## near-interface dangling-bond defect on a Si atom bonded to three O atoms, in SiO2 on (001) silicon (model 3), 3.6 Å into the amorphous SiO2 from interface 2, total charge 0, reaction: Si-H + HF → Si-F + H2
RPBE results
remark: one path at one site in one model; not checked against measurements
energy of the initial state relative to the neutral passivated site alone and HF in the gas: -0.03 eV
energy of the final state relative to the neutral passivated site alone and HF in the gas: -0.89 eV
reaction energy from separated reactants to separated products: -1.20 eV